Within r2SCAN+rVV10, a free-standing (101) film of 6 cation layers cut from polar orthorhombic (Pmn21) HfO2 (indexed on a 3.4 × 5.1 × 3.8 Å cell, with 1 × (OH⁻ added on the positive face and H⁺ added on the negative face) per 26 Å² cell, faces named by its polarization as cut) (remark: not checked against measurements; the film left that phase as it relaxed, and what it became depends on the search) is found to have a mean bond length in cation layer 1 (counted from the polarization's positive face) of 2.077 Å, a mean bond length in cation layer 2 (counted from the polarization's positive face) of 2.131 Å, a mean bond length in cation layer 3 (counted from the polarization's positive face) of 2.129 Å, a mean bond length in cation layer 4 (counted from the polarization's positive face) of 2.126 Å, a mean bond length in cation layer 5 (counted from the polarization's positive face) of 2.133 Å and a mean bond length in cation layer 6 (counted from the polarization's positive face) of 2.093 Å. Within r2SCAN+rVV10, a freestanding (100)-oriented monoclinic ZrO<sub>2</sub> (P21/c) thin film with a thickness of 6 cation layers (2 × (O → NH) per face per cell, cell area 28 Å²) (remark: not checked against measurements) is found to have a mean bond length in cation layer 1 (counted from the surface, mean of both faces) of 2.127 Å, a mean bond length in cation layer 2 (counted from the surface, mean of both faces) of 2.149 Å and a mean bond length in cation layer 3 (counted from the surface, mean of both faces) of 2.145 Å. Within r2SCAN+rVV10, a free-standing (011) film of 5 cation layers cut from non-polar orthorhombic (Pbcn) Hf0.5Zr0.5O2 (indexed on a 4.9 × 5.7 × 5.2 Å cell, Hf and Zr in alternate planes, bare) (remark: not checked against measurements; it may have no barrier to the lower form; only metastable) is found to have a mean bond length in cation layer 1 (counted from the face with the higher vacuum level) of 2.001 Å, a mean bond length in cation layer 2 (counted from the face with the higher vacuum level) of 2.075 Å, a mean bond length in cation layer 3 (counted from the face with the higher vacuum level) of 2.084 Å, a mean bond length in cation layer 4 (counted from the face with the higher vacuum level) of 2.076 Å and a mean bond length in cation layer 5 (counted from the face with the higher vacuum level) of 2.004 Å.